First-principles data

formula & symmetry & theory & result \\
\hline
Ir(110) deposited on MnIr(112), lattice match 2 & - & r²SCAN+rVV10 & ideal work of separation (W_sep) 6.58 J m-2; shortest distance across the interface 2.65 Å; Φ(Ir) − Φ(MnIr) 0.866 eV \\
YRe4Si2 & P4_2/mnm & r2SCAN & enthalpy of formation -0.52 eV atom⁻¹ \\
Fm-3m PbS(100) on I4/mmm Ba2ZnN2(001) & - & r²SCAN+rVV10 & ideal work of separation (W_sep) 1.02 J m-2; shortest distance across the interface 2.74 Å; potential step due to the interface dipole 2.92 eV \\
K2O(111)/Ca4As2O(101) heterojunction & - & r²SCAN+rVV10 with HSE06 band edges & valence band offset (K2O relative to Ca4As2O) -1.42 eV; conduction band offset (K2O relative to Ca4As2O) -0.0652 eV \\
GaAs0.0625Sb0.9375/AlAs on AlAs0.6Sb0.4(001) & - & HSE06 + SOC & conduction band offset (AlAs relative to GaAs0.0625Sb0.9375) -0.282 eV; valence band offset (GaAs0.0625Sb0.9375 relative to AlAs) 1.28 eV; calculated band gap of GaAs0.0625Sb0.9375 0.668 eV; calculated band gap of AlAs 1.67 eV \\
F-43m ZnSe(100) on Amm2 BaTiO3(100), fit 2 & - & r²SCAN+rVV10 with HSE06 band edges & valence band offset (ZnSe relative to BaTiO3) 1.81 eV; conduction band offset (ZnSe relative to BaTiO3) 0.632 eV \\
AlPO4(10-10)/MgSiN2(010) heterojunction & - & r²SCAN+rVV10 with HSE06 band edges & valence band offset (AlPO4 relative to MgSiN2) -4.62 eV; conduction band offset (AlPO4 relative to MgSiN2) -2.37 eV \\
Li2O(111) deposited on Ca2SnO4(010) & - & r²SCAN+rVV10 & ideal work of separation (W_sep) 1.86 J m-2; shortest distance across the interface 1.87 Å; potential step due to the interface dipole -1.72 eV \\